First-principles data

| crystal | system | theory | remark | result |
|---|---|---|---|---|
| the gas-phase dissociative electron attachment e⁻ + iPrNH2 → (CH3)2CNH2 + H⁻ | parent molecule: isopropylamine | r²SCAN-D4//ωB97X-D3(BJ) | not checked against measurements | thermodynamic energy threshold E_thr at 0 K 2.88 eV |
| SiN(C(CH3)(NCH(CH3)2))(CH(CH3)2) on the silicon-terminated face of (111)-oriented CoSi2 | - | rev-vdW-DF2 | this method missed its lab check | formation energy referenced to gas-phase CH4, NH3, SiH4 and H2 4.46 eV |